Simulation summary

2×1-reconstructed clean Ge(001), reaction SiH2Br2(g) → SiH2Br* + Br* (dissociative adsorption; the two halves go to facing atoms of two dimer rows) at whichever two nearby dimer atoms give the lowest path (bare Ge and bare Ge), surface cell area 2.56 nm² by HSE06-D3(BJ)//r²SCAN+rVV10 (remark: not checked against measurements) => reactant adsorption energy (negative if bound) -0.74 eV, energy of the product relative to the separated reactants -1.69 eV, product energy referenced to the separated reactants, at the energetically preferred site found -1.84 eV